Calculated properties

intermetallic Nb6FeSn2 (P31m) was studied in BLYP, where its electronic DOS in a window of about ±0.4 eV centered on the Fermi energy equals 0.827 states/eV per atom.
The (001) surface plane of beta-Mn-type Pd3Ag2S (5.4 Å slab) was studied in PET-OMAD-S (machine-learned potential), where its γ_surf equals 1.1 J/m².
Sb substituting for Si in FeSi2 (P4/mmm) (1 in 36) was studied in r2SCAN+rVV10+SOC, where its electronic DOS in a window of about ±0.4 eV centered on the Fermi energy equals 0.415 states/eV per atom.
Within PBEsol, a neutral In vacancy defect (VIn) in intermetallic Mg3ZnIn2 (P4/mmm) (24-atom supercell, elemental reference states) is found to have a formation enthalpy of 0.9 eV.
Pt on the Fe site (PtFe) (site 3 of 3) in intermetallic Fe3Co2Pd (P4/mmm) (dopant: Pt, 16.7%) was studied in PBEsol, where its electronic DOS in a window of about ±0.4 eV centered on the Fermi energy equals 0.917 states/eV per atom, its spin polarization ratio near the Fermi energy equals -52.34 %, its total magnetic moment per cell equals 21.58 μB and its maximum site-projected spin moment equals 2.801 μB.
A neutral Cr-on-Ti antisite in Cu2Ti3CrS8 (R-3m) (28-atom cell, from the pure elements) was studied in PBEsol (remark: not the ground state), where its formation enthalpy equals 2.0 eV.
The (100) surface of MnCo4Ni8 (C2/m) (3.9 Å film) was studied in r2SCAN, where its magnetic moment per atom equals 1.4 μ_B/atom.
Within HSE06, scandium zinc oxide (Sc3ZnO) (Pm-3m) is found to have an electronic DOS in a window of about ±0.4 eV centered on the Fermi energy of 0.353 states/eV per atom.
Within r2SCAN, the (100) surface plane of C1 Hf4 N1 (I4_1md) (3.8 Å slab) is found to have an electronic DOS in a window of about ±0.2 eV centered on the Fermi energy of 0.904 states/eV per atom.
Within PBEsol, S on the O site (SO) (next to 4 La) in lanthanum molybdenum oxide (La2Mo2O7) (I4_1/amd) (1 of 28 replaced) is found to have an electronic DOS in a window of about ±0.4 eV centered on the Fermi energy of 0.321 states/eV per atom, a spin polarization ratio near the Fermi energy of 82.83 %, a total magnetic moment per cell of 16 μB and a maximum site-projected spin moment of 1.268 μB.
A neutral Ti antisite on the Bi site (TiBi) in Bi1 C2 Ge1 Ti4 (P-6m2) (32-atom supercell, elemental reference states) was studied in r2SCAN (remark: doubtful), where its formation enthalpy equals -0.5 eV.
Within r2SCAN, intermetallic NiAl6 (P-1) is found to have a V/N of 15 Å³/atom.
intermetallic Ir3Rh (I4/mmm) was studied in r2SCAN, where its V/N equals 14 Å³/atom.
The (001) surface of CuP2 (P21/c) (13.7 Å film) was studied in r2SCAN (remark: doubtful: the gap is so narrow that the bands may be crossed or inverted), where its computed minimum direct band gap equals 0.312 eV.
An atomically thin sheet of tantalum chromium oxide (Ta2Cr2O11) (R-3m) (1 monolayer) was studied in TM, where its electron affinity χ equals 6.3 eV.
GaAlSSe2 (Cc) was studied in HSE06, where its V/N equals 24 Å³/atom.
Sn on the Ge site (SnGe) in chalcopyrite ZnGeP2 (1 of 16 replaced) was studied in r2SCAN+SOC, where its energy of substitution equals 0.2 eV.
Within r2SCAN, the (110) surface plane of intermetallic PdNi2Al3 (P4/mmm) (8.2 Å slab) is found to have a γ_surf of 1.6 J/m².
Within PBEsol, Lu2O2Se (P63/mmc) is found to have a Debye temperature from elastic constants of 351.2 K.
The (100) surface plane of Hg2 S1 Te2 Zn1 (I-4m2) (4.3 Å slab) was studied in HSE06, where its computed Eg equals 1.7 eV.
The (100) surface plane of intermetallic La3PdZn (C2/m) (8.2 Å slab) was studied in SevenNet-l3i5 (machine-learned potential), where its γ_surf equals 0.4 J/m².
A sheet of GaSe2 (P-1) (4 layers) was studied in TASK, where its IP equals 4.8 eV.
A neutral Al vacancy defect (VAl) in intermetallic AlGa (R-3m) (in-plane biaxial strain of -1.5%, (0001) orientation (pseudocubic {111}), 32-atom simulation cell, Al-rich growth conditions) was studied in PET-MAD-S 1.6 (machine-learned potential), where its formation enthalpy equals 0.1 eV.
Within r2SCAN+SOC, intermetallic Sr3PtPd8 (C2/m) is found to have an electronic DOS in a window of about ±0.4 eV centered on the Fermi energy of 0.599 states/eV per atom.